Simulation summary

## 2H-NbS2, Ga on the Nb site, 1 out of 8
HSE06+D3(BJ) results
electronic DOS in a window of about ±0.4 eV centered on the Fermi energy: 0.322 states/eV per atom

## Ba3Ga4Si2 (barium gallium silicide) (space group C2/m, #12), neutral Ga vacancy defect (next to 1 Ga and 2 Si), 27 atoms per supercell
DFT (PBEsol) results
electronic DOS in a window of about ±0.4 eV centered on the Fermi energy: 0.545 states/eV per atom

## AuRhO2 (space group P63/mmc)
DFT (PBEsol) results
bulk modulus: 193 GPa

## MgCd2Cl6, neutral Cl vacancy (next to 3 Cd) in a sheet, 27-atom cell
DFT (r2SCAN) results
remark: doubtful
VBM depth below vacuum: 5.62 eV

## Cs2GeBr6 (space group Fm-3m)
hybrid DFT (HSE06) results
calculated widest band gap in the vicinity of the Fermi level: 2.806 eV
calculated electronic gap between occupied and empty levels: 2.168 eV

## LaZrTaN3 (space group P21/m), neutral La vacancy, 24-atom cell
DFT (PBEsol) results
electronic DOS in a window of about ±0.4 eV centered on the Fermi energy: 0.371 states/eV per atom

## SrCrF6 (space group R-3m), (11-20) surface, 7.1 Å film
vdW-DF2 results
calculated E_gap: 0.23 eV

## TaW2MoP4 (tantalum tungsten molybdenum phosphide) (space group P3m1, #156), Sb on the P site (next to 3 Mo and 3 W), 1 out of 16
MS-B86bl results
remark: doubtful: it includes the strain energy of another functional's geometry
substitutional energy: 2.65 eV

## Ti4In, (010) film, about 8 Å thick ({001} on the underlying tetragonal axes), with Al for the outermost In
DFT (PBEsol) results
magnetic moment: 0.26 μB/atom

## Ca3Cu7Zn2 (space group R-3m)
MACE-MPA-0 (machine-learned potential) results
bulk modulus: 64 GPa

## Y6NiBr10 (yttrium nickel bromide) (space group P-1, #2)
hybrid DFT (HSE06) results
calculated widest band gap in the vicinity of the Fermi level: 1.033 eV
calculated electronic gap between occupied and empty levels: 1.033 eV

## ZnWO4 (zinc tungsten oxide) (space group P2/c, #13), Mo on the W site, 1 out of 4
DFT (r2SCAN) results
a: 4.675 Å
unit-cell parameter b: 5.728 Å
c-axis lattice parameter: 4.903 Å
mean dopant–neighbour distance over the 6 closest atoms: 1.948 Å
per-atom volume change ΔV/V0: -0.138 %

## intermetallic Na2Li2CaBi2 (space group R-3m, #166), Sn on the Bi site, 1 out of 8
PET-OMAD-S (machine-learned potential) results
substitutional energy: 1.01 eV

## intermetallic Y3Tl (space group R-3m, #166), In on the Tl site, +0.75% biaxial strain in the (111) plane, 1/9 doping
DFT (PBEsol) results
a: 6.816 Å
c-axis lattice parameter: 8.253 Å
mean dopant–neighbour distance over the 12 closest atoms: 3.388 Å
per-atom volume change ΔV/V0: 0.013 %

## YSc2Pd4Zn (space group R-3m), (11-20) surface, 9.1 Å film
hybrid DFT (HSE06) results
calculated E_gap: 0.00 eV

## intermetallic FeNiCu2 (space group P4mm, #99), (110) face, 7.1 Å thick
DFT (PBEsol) results
calculated E_gap: 0.00 eV